Calculated properties

According to DFT-r2SCAN, S4 Tl1 Y6 in No. 63 has a bulk modulus of 83 GPa. At the DFT-r2SCAN level, SrIrO4 in C2/c shows a crystallographic density D_x of 6.32 g cm⁻³, a decomposition energy (negative if stable) of 22 meV/atom and a cohesive energy of 5.00 eV per atom.